Calculated properties

With r²SCAN, we obtain for Pt migration by the vacancy mechanism in Ti2N (P42/mnm) (on Ti's site, paired with a vacancy of Ti, rich limits set by the pure elements or spontaneous vacancies, ignoring other compounds) (remark: this method missed its lab check; diffusion in real samples may be far faster) an activation energy for diffusion including vacancy formation in the titanium-rich limit of 5.47 eV and an activation energy for diffusion including vacancy formation in the nitrogen-rich limit of 3.27 eV.

With r²SCAN, we obtain for Si migration by the vacancy mechanism in V2AlC (P63/mmc) (on Al's site, paired with a vacancy of Al) (remark: this method missed its lab check; diffusion in real samples may be far faster) a Q with thermal equilibrium vacancies (relative to bulk Al) of 3.66 eV.

Calculations on vacancy-mediated migration of Mo in cubic Rh (Fm-3m) (substituting for Rh, as a complex with a vacant Rh site) with r²SCAN (remark: this method missed its lab check on differences between solutes; a lower, disordered structure isn't counted) yield an intrinsic diffusion activation energy (equilibrium vacancies) of 3.94 eV and a diffusion activation energy at constant vacancy concentration of 2.10 eV.

With optB86b-vdW on r2SCAN geometries, we obtain for vacancy-mediated migration of Al in trigonal W2C (P-31m) (substitutional on the W site, paired with a W vacancy, chemical potentials limited by the elemental phases or spontaneous vacancy formation, competing compounds neglected) (remark: the same calculation in r2SCAN missed its lab check; diffusion in real samples may be far faster) an activation energy for diffusion including vacancy formation in the tungsten-rich limit of 4.28 eV and an activation energy for diffusion including vacancy formation in the carbon-rich limit of 4.21 eV.